Simulation summary

Compound & System & Theory & Remark & Result \\
\hline
H/Si(001)-(2×1) with one subsurface Ge atom under the active site & reaction GeH4(g) + H* → GeH3* + H2(g) (exchange with a surface group; the molecule's Ge atom gives one of its own H atoms to the leaving group, and takes the surface's) at a surface Si atom, surface cell area 2.36 nm² & transition-state theory on ωB97M-V//r2SCAN+rVV10 with a CCSD(T) cluster correction & not checked against measurements; a lower path may exist & log10 of the rate of crossing the barrier in s⁻¹ (from the gas at 1 Torr, per free site, 400 °C) -10.0; log10 of the rate of crossing the barrier in s⁻¹ (from the gas at 1 Torr, per free site, 600 °C) -6.5; log10 of the rate of crossing the barrier in s⁻¹ (from the gas at 1 Torr, per free site, 800 °C) -4.3; log10 of the rate of crossing the barrier in s⁻¹ (from the gas at 1 Torr, per free site, 1000 °C) -2.7; log10 of the rate constant of crossing the barrier in s⁻¹ (from the adsorbed state, 400 °C) -2.6; log10 of the rate constant of crossing the barrier in s⁻¹ (from the adsorbed state, 600 °C) 1.1 \\
hydroxylated (101) face of α-cristobalite (SiO2) bearing 4.9 Q³ silanols per nm² & etch step (*O)3SiBr + HCl(g) → (*O)2SiBrCl + *OH (HCl breaking the Si-O back bond), 1.63 nm² supercell & transition-state theory on RPBE//r2SCAN+rVV10 & r2SCAN+rVV10 missed its lab check on barriers & log10 of the rate of crossing the barrier in s⁻¹ (from the gas at 1 Torr, per free site, 25 °C) -29.7; log10 of the rate of crossing the barrier in s⁻¹ (from the gas at 1 Torr, per free site, 250 °C) -16.1; log10 of the rate of crossing the barrier in s⁻¹ (from the gas at 1 Torr, per free site, 600 °C) -8.8 \\
Cl-terminated Si(001)-2×1 (except at the reaction site) & reaction BCl3(g) → BCl2* + Cl* (dissociative adsorption) at the two atoms of one dimer (bare Si and bare Si), 2.36 nm² surface cell & transition-state theory on rev-vdW-DF2//r2SCAN+rVV10 & r2SCAN+rVV10 missed its lab check on barriers; a barrierless path may exist & log10 of the rate of crossing the barrier in s⁻¹ (from the gas at 1 Torr, per free site, 400 °C) 3.0; log10 of the rate of crossing the barrier in s⁻¹ (from the gas at 1 Torr, per free site, 600 °C) 2.8; log10 of the rate of crossing the barrier in s⁻¹ (from the gas at 1 Torr, per free site, 800 °C) 2.8; log10 of the rate of crossing the barrier in s⁻¹ (from the gas at 1 Torr, per free site, 1000 °C) 2.7; log10 of the rate constant of crossing the barrier in s⁻¹ (from the adsorbed state, 400 °C) 11.3; log10 of the rate constant of crossing the barrier in s⁻¹ (from the adsorbed state, 600 °C) 11.5 \\
β-Si3N4(0001) with 6.0 NH2 and 6.0 NH per nm² & etch step (*N)2(*NH)SiF + COF2(g) → (*N)2SiF2 + *NH(COF) (COF2 breaking the Si-N back bond (to *NH)), 1.50 nm² cell & transition-state theory on HSE06-D3(BJ)//r2SCAN+rVV10 & r2SCAN+rVV10 missed its lab check on barriers & log10 of the rate of crossing the barrier in s⁻¹ (from the gas at 1 Torr, per free site, 25 °C) -41.4; log10 of the rate of crossing the barrier in s⁻¹ (from the gas at 1 Torr, per free site, 250 °C) -23.7; log10 of the rate of crossing the barrier in s⁻¹ (from the gas at 1 Torr, per free site, 600 °C) -14.2; log10 of the rate constant of crossing the barrier in s⁻¹ (from the adsorbed state, 25 °C) -35.2; log10 of the rate constant of crossing the barrier in s⁻¹ (from the adsorbed state, 250 °C) -15.7; log10 of the rate constant of crossing the barrier in s⁻¹ (from the adsorbed state, 600 °C) -5.4 \\
hydroxylated rutile SnO2(110) (4.7 terminal OH nm⁻², 4.7 bridging OH nm⁻²) & reaction O-InMe2* + H2O → O-InMe(OH)* + CH4 (co-reactant's ligand exchange; following O-H* + InMe3 → O-InMe2* + CH4; the grafted In is bonded to one O and one OH of the surface), surface cell area 1.29 nm² & transition-state theory on rev-vdW-DF2//r2SCAN+rVV10 & r2SCAN+rVV10 missed its lab check on barriers; a lower path may exist; sensitive to the slab's thickness & log10 of the rate of crossing the barrier in s⁻¹ (from the gas at 1 Torr, per free site, 100 °C) -2.9; log10 of the rate of crossing the barrier in s⁻¹ (from the gas at 1 Torr, per free site, 200 °C) -1.7; log10 of the rate of crossing the barrier in s⁻¹ (from the gas at 1 Torr, per free site, 300 °C) -1.0; log10 of the rate of crossing the barrier in s⁻¹ (from the gas at 1 Torr, per free site, 400 °C) -0.4; log10 of the rate constant of crossing the barrier in s⁻¹ (from the adsorbed state, 100 °C) -0.7; log10 of the rate constant of crossing the barrier in s⁻¹ (from the adsorbed state, 200 °C) 2.3 \\
4H-SiC(0001) with a monolayer of H (one on each outermost Si atom) & etch step (*C)3SiH + HF(g) → (*C)2SiHF + *CH (HF breaking the Si-C back bond), 0.98 nm² supercell & transition-state theory on r2SCAN+rVV10 & this method missed its lab check on barriers; on the hexagonally stacked one of this polytype's two terraces & log10 of the rate of crossing the barrier in s⁻¹ (from the gas at 1 Torr, per free site, 25 °C) -32.9; log10 of the rate of crossing the barrier in s⁻¹ (from the gas at 1 Torr, per free site, 250 °C) -17.6; log10 of the rate of crossing the barrier in s⁻¹ (from the gas at 1 Torr, per free site, 600 °C) -9.4; log10 of the rate constant of crossing the barrier in s⁻¹ (from the adsorbed state, 25 °C) -27.0 \\
clean Ge(001)-(2×1) surface & reaction NH3(g) → NH2* + H* (dissociative adsorption) at the two atoms of one dimer (bare Ge and bare Ge), surface cell area 2.56 nm² & transition-state theory on rev-vdW-DF2//r2SCAN+rVV10 & r2SCAN+rVV10 missed its lab check on barriers & log10 of the rate of crossing the barrier in s⁻¹ (from the gas at 1 Torr, per free site, 300 °C) -0.5; log10 of the rate of crossing the barrier in s⁻¹ (from the gas at 1 Torr, per free site, 400 °C) -0.1; log10 of the rate of crossing the barrier in s⁻¹ (from the gas at 1 Torr, per free site, 500 °C) 0.2; log10 of the rate constant of crossing the barrier in s⁻¹ (from the adsorbed state, 300 °C) 1.8; log10 of the rate constant of crossing the barrier in s⁻¹ (from the adsorbed state, 400 °C) 3.3; log10 of the rate constant of crossing the barrier in s⁻¹ (from the adsorbed state, 500 °C) 4.4 \\